We ran r²SCAN+rVV10 on Ruddlesden-Popper Ba4Ti3O10 ((001) film at +2% biaxial strain, space group Fmm2) (remark: not checked against measurements) and found that its O character of the VBM is 0.99, its Ti contribution to the conduction band minimum is 0.86 and its O contribution to the conduction band minimum is 0.12.